- Li5CuO4(100) slab (C2/m), 4.5 Å thick film: HSE06 computed energy band gap 2.7 eV
- La3Co3Bi (P63/m): HISS computed energy band gap 0.0 eV
- ordered Sn0.5Si0.1Ge0.4 (Cm): AM05 computed energy band gap 0.0 eV
- Cs2PdTe2 (Immm): HSEsol+SOC computed energy band gap 1.1 eV